Computed values

LDA on r2SCAN+rVV10 geometries run on slab of Pca2_1 HfO₂(001) in contact on both sides with the Ni face of short-circuited NiSi₂(001) electrodes, film thickness 8 cation planes, fluorite-structured NiSi₂ strained in-plane to match the film, atomically sharp interfaces, single-domain state, P measured from cubic fluorite (remark: the same calculation in HSE06 missed its lab check; the electrode is strained by up to 6.7%) finished: hole Schottky barrier height with polarization pointing toward the interface = 1.54 eV